First-principles data

Q: What does r²SCAN give for Ga2Ti6O13 (C2/m, No. 12)?
A: The volume is 12.6 Å³ per atom.

Q: What does r2SCAN+rVV10 give for Ba2BiTe (C2/m, No. 12)?
A: The volume is 44.3 Å³ per atom.

Task: estimate the r2SCAN+U result for Ba4Ni3O9 (P321, No. 150).
Answer: volume 14.2 Å³ per atom

Q: What does r2SCAN+U give for Cu2GaAlO4 (P-3m1, No. 164)?
A: The volume is 10.4 Å³ per atom.